At the r2SCAN+rVV10 level, triclinic C17H16O2S in P-1, triclinic shows an E_form of -0.11 eV per atom.
According to HSE06, alluaudite-type NaCo3(HPO4)2(PO4) has a calculated band gap E_g of 4.50 eV.
According to r2SCAN+rVV10, monoclinic KAuTe3 in C2/c, monoclinic has an E_form of -0.44 eV per atom.
According to r2SCAN, tetragonal BeP2 in P41212, tetragonal has a P 3p PDOS per atom integrated over occupied states of 3.4 and a P 3p-band center vs. VBM (occupied states) of -3.31 eV.